First-principles data

Within RPBE, the Al_Ge–Sb_Ge center in diamond-cubic Ge in Fd-3m, #227 (at the measured lattice, charge 0, C3v symmetry) is found to have a mean bond length d_Al–Ge from the defect Al to its 3 nearest Ge atoms (64-atom host supercell, 1×1×1 k-mesh) of 2.414 Å.